Ga4MgSr (#191) by PET-OMAD-S (machine-learned potential) => ΔHf -0.35 eV atom⁻¹
CuNiLa2Ge2 (#187) by BEEF-vdW (remark: doubtful: it includes the strain energy of another functional's geometry) => ΔHf -0.67 eV atom⁻¹